Computed values

formula  symmetry  system  functional  remark  result
CaNi2Si2  I4/mmm  -  r2SCAN + Boltzmann transport  this method missed its lab check  λa at 295 K, electron mean free path from (ρλ)_a/ρph,a 6.46 nm; electron mean free path λ along c at 295 K, from the ρλ product and the phonon-limited resistivity 9.43 nm; current-weighted electron mean free path along the a axis at 295 K 7.16 nm; electron mean free path along [001], weighted by contribution to the current, at 295 K 9.98 nm
single Al atom on free-standing graphene with a single C vacancy (biaxial tension, 2%)  -  at the top of the penetration barrier  r2SCAN+rVV10  -  magnitude of z relative to the sheet midplane 0.01 Å; atoms-in-molecules (AIM) charge on Al 2.37 e; atomic moment of aluminum by Hirshfeld analysis 0.08 μB; net spin moment 1 μB; shortest Al-C distance 1.75 Å; energy required to deform the sheet 1.19 eV